Simulation summary

crystal  space group  theory  result
tetragonal Y$_2$Ag$_2$In  P4/mbm, #127  DFT-r2SCAN  quadrupole coupling size (In) 161 MHz; highest NQR line (In) 26.8 MHz
Au8InGa2  C2/m  DFT-r2SCAN  quadrupole coupling size (Ga) 11.8 MHz; highest NQR line (Ga) 6.79 MHz
monoclinic Ag$_2$Cr$_2$VS$_6$  C2/m, #12  DFT-r2SCAN  quadrupole coupling size (V) 6.74 MHz; highest NQR line (V) 1.44 MHz
LaPd3Ge  Cmcm  DFT-r2SCAN  quadrupole coupling size (Ge) 16.3 MHz; highest NQR line (Ge) 2.57 MHz
C12H9ClN2O2Ru  P-1  r²SCAN+rVV10  quadrupole coupling size (Cl) 26.1 MHz; highest NQR line (Cl) 13.1 MHz
Na5EuTaP4  Cc  DFT-r2SCAN  quadrupole coupling size (Ta) 574 MHz; highest NQR line (Ta) 122 MHz
tetragonal NbV$_2$Rh$_3$  P4/mmm, #123  DFT-r2SCAN  quadrupole coupling size (V) 1.30 MHz; highest NQR line (V) 0.279 MHz
Sr2PdIn  R3m  r²SCAN+rVV10  quadrupole coupling size (In) 266 MHz; highest NQR line (In) 44.4 MHz
monoclinic LiGaSi$_2$O$_6$  C2/c, #15  DFT-r2SCAN  quadrupole coupling size (Ga) 6.49 MHz; highest NQR line (Ga) 3.33 MHz; field gradient Vzz (Si) -2.41 ×10²¹ V/m²; field gradient's asymmetry (Si) 0.38
tetragonal La$_2$MnPd$_3$Ge$_4$  P$\bar{4}$m2, #115  DFT-r2SCAN  quadrupole coupling size (Mn) 1.76 MHz; highest NQR line (Mn) 0.527 MHz
triclinic RbTcO$_3$  P$\bar{1}$, #2  DFT-r2SCAN  quadrupole coupling size (Tc) 24.9 MHz; highest NQR line (Tc) 3.87 MHz
CsKPaCl6  P-31c  r²SCAN+rVV10  quadrupole coupling size (K) 2.70 MHz; highest NQR line (K) 1.35 MHz; field gradient Vzz (Cl) 3.36 ×10²¹ V/m²; field gradient's asymmetry (Cl) 0.64; quadrupole coupling size (Cl) 6.64 MHz; highest NQR line (Cl) 3.54 MHz
monoclinic K$_2$Ba$_3$Cu$_2$Sb$_2$S$_{10}$  C2/m, #12  r²SCAN+rVV10  quadrupole coupling size (Cu) 13.0 MHz; highest NQR line (Cu) 7.07 MHz; field gradient Vzz (Sb) -26.8 ×10²¹ V/m²; field gradient's asymmetry (Sb) 0.07; quadrupole coupling size (Sb) 352 MHz; highest NQR line (Sb) 105 MHz
orthorhombic RbTlCu$_2$I$_4$  I222, #23  r²SCAN+rVV10  quadrupole coupling size (I) 454 MHz; highest NQR line (I) 130 MHz
orthorhombic RbCaZrF$_7$  Cmcm, #63  DFT-r2SCAN  quadrupole coupling size (Ca) 1.54 MHz; highest NQR line (Ca) 0.308 MHz; field gradient Vzz (Zr) -2.52 ×10²¹ V/m²; field gradient's asymmetry (Zr) 0.63; quadrupole coupling size (Zr) 10.7 MHz; highest NQR line (Zr) 3.01 MHz
orthorhombic Hf$_4$ZnN$_2$  Cmcm, #63  DFT-r2SCAN  quadrupole coupling size (N) 0.457 MHz; highest NQR line (N) 0.437 MHz
monoclinic C$_{12}$H$_{10}$Co$_2$O$_{11}$S$_2$  C2/c, #15  r²SCAN+rVV10  quadrupole coupling size (S) 26.1 MHz; highest NQR line (S) 13.4 MHz
tetragonal HfPt$_7$Ge$_2$  I4/mmm, #139  DFT-r2SCAN  quadrupole coupling size (Ge) 1.97 MHz; highest NQR line (Ge) 0.328 MHz
AsCsP2Se7  C2, no. 5  r²SCAN+rVV10  quadrupole coupling size (As) 10.5 MHz; highest NQR line (As) 5.52 MHz; field gradient Vzz (P) 2.58 ×10²¹ V/m²; field gradient's asymmetry (P) 0.37
cubic La$_{12}$Ni$_6$Al  Im$\bar{3}$, #204  DFT-r2SCAN  quadrupole coupling size (Ni) 26.6 MHz; highest NQR line (Ni) 13.8 MHz; field gradient Vzz (Al) 0.00 ×10²¹ V/m²
hexagonal Ba$_2$(HF)$_3$(AsF$_6$)(BF$_4$)$_2$F  P6$_3$/mmc, #194  DFT-r2SCAN  quadrupole coupling size (B) 0.126 MHz; highest NQR line (B) 0.063 MHz; field gradient Vzz (As) 0.073 ×10²¹ V/m²; field gradient's asymmetry (As) 0.00; quadrupole coupling size (As) 0.551 MHz; highest NQR line (As) 0.275 MHz
trigonal Ba$_3$NiGe$_2$O$_8$  P$\bar{3}$m1, #164  r²SCAN+U  quadrupole coupling size (Ge) 34.6 MHz; highest NQR line (Ge) 5.77 MHz
monoclinic CuMgMn$_3$O$_8$  Cm, #8  r²SCAN+U  quadrupole coupling size (Mg) 1.96 MHz; highest NQR line (Mg) 0.582 MHz
monoclinic Ti$_3$Ta$_2$Nb$_2$  C2/m, #12  DFT-r2SCAN  quadrupole coupling size (Nb) 24.1 MHz; highest NQR line (Nb) 3.94 MHz
orthorhombic Ba$_3$AlHO$_4$  Pnma, #62  DFT-r2SCAN  quadrupole coupling size (H) 0.0026 MHz; highest NQR line (H) 0.002 MHz
monoclinic KVOBr$_4$  C2, #5  r²SCAN+rVV10  quadrupole coupling size (V) 4.59 MHz; highest NQR line (V) 0.967 MHz; field gradient Vzz (O) -1.42 ×10²¹ V/m²; field gradient's asymmetry (O) 0.37; quadrupole coupling size (O) 0.882 MHz; highest NQR line (O) 0.258 MHz
tetragonal KMoO(PO$_4$)Cl  P4/nmm, #129  r²SCAN+U  quadrupole coupling size (Cl) 6.87 MHz; highest NQR line (Cl) 3.44 MHz
monoclinic SrHf(PO$_4$)$_2$  C2/c, #15  DFT-r2SCAN  quadrupole coupling size (Hf) 1631 MHz; highest NQR line (Hf) 344 MHz; field gradient Vzz (P) -3.03 ×10²¹ V/m²; field gradient's asymmetry (P) 0.17
tetragonal Y$_3$MgCo$_2$  P4/mmm, #123  DFT-r2SCAN  quadrupole coupling size (Co) 5.55 MHz; highest NQR line (Co) 1.19 MHz
monoclinic Sr$_4$GaBi  C2/c, #15  DFT-r2SCAN  quadrupole coupling size (Bi) 156 MHz; highest NQR line (Bi) 24.7 MHz
orthorhombic RbCuHfTeS$_2$  Cmcm, #63  r²SCAN+rVV10  quadrupole coupling size (Cu) 9.55 MHz; highest NQR line (Cu) 4.80 MHz; field gradient Vzz (Hf) 13.3 ×10²¹ V/m²; field gradient's asymmetry (Hf) 0.45; quadrupole coupling size (Hf) 1083 MHz; highest NQR line (Hf) 227 MHz
rhombohedral TiGeO$_3$  R$\bar{3}$, #148  r²SCAN+U+rVV10  quadrupole coupling size (Ge) 65.1 MHz; highest NQR line (Ge) 10.8 MHz; field gradient Vzz (O) 6.38 ×10²¹ V/m²; field gradient's asymmetry (O) 0.47; quadrupole coupling size (O) 3.95 MHz; highest NQR line (O) 1.14 MHz